| Formula | System | Theory | CBM effective mass [m0] |
|---|---|---|---|
| WMoO6 | sheet, +0.8% biaxial strain in its plane | PBEsol | 0.53 |